Fe2UO6 [P-31m] was studied in r2SCAN+U, where its site magnetic moment (max.) equals 3.98 μ_B, its saturation magnetic polarisation J_s equals 0.00 T and its E(lowest non-FM order) − E(FM) equals -11 meV per magnetic atom. VMo2MnB8 [#160] was studied in GGA-PBEsol, where its site magnetic moment (max.) equals 1.80 μ_B, its saturation magnetic polarisation J_s equals 0.20 T, its absolute DOS spin polarization at E_F equals 14 % and its E(lowest non-FM order) − E(FM) equals 9 meV per magnetic atom. Li2Cu2O3 [P2/m] was studied in r²SCAN, where its site magnetic moment (max.) equals 0.52 μ_B and its saturation magnetic polarisation J_s equals 0.00 T. Within r2SCAN+U, Sr4NiO5 [P-3m1] is found to have a site magnetic moment (max.) of 1.48 μ_B, a saturation magnetic polarisation J_s of 0.00 T and an E(lowest non-FM order) − E(FM) of -4 meV per magnetic atom. Fe3RhSi4 [#146] was studied in r²SCAN (remark: the magnetic order is undecided), where its site magnetic moment (max.) equals 1.26 μ_B, its saturation magnetic polarisation J_s equals 0.41 T, its absolute DOS spin polarization at E_F equals 74 % and its E(lowest non-FM order) − E(FM) equals 3 meV per magnetic atom. EuPtTiTe5 [#65] was studied in r²SCAN (remark: the magnetic order is undecided), where its site magnetic moment (max.) equals 6.80 μ_B, its saturation magnetic polarisation J_s equals 0.00 T, its absolute DOS spin polarization at E_F equals 0.00 % and its E(lowest non-FM order) − E(FM) equals -3 meV per magnetic atom. Within r²SCAN, La2Cr2B3 [#111] is found to have a site magnetic moment (max.) of 1.96 μ_B, a saturation magnetic polarisation J_s of 0.00 T, an absolute DOS spin polarization at E_F of 0.00 % and an E(lowest non-FM order) − E(FM) of -242 meV per magnetic atom. Within r2SCAN+rVV10, RuNbO5 [#13] is found to have a site magnetic moment (max.) of 1.05 μ_B and a saturation magnetic polarisation J_s of 0.00 T.